Calculated properties

crystal  case  functional  remark  ω_harm (intensity-weighted mean) [1/cm]  harmonic frequency of the deuterated isotopologue (D replacing H) [1/cm]
β-Si3N4(0001) with NH2 and NH coverages of 6.0 and 6.0 nm⁻²  band of the symmetric N-H stretch of weakly hydrogen-bonded NH2 bonded to Si (5 modes per cell) at the reacting site before the step Ru(dmbd)(CO)3 → Ru(dmbd)(CO)2* + CO (dmbd = 2,3-dimethylbutadiene), 1.5 nm² surface cell  r2SCAN+rVV10  such values missed their lab check in r2SCAN+rVV10  3498  2529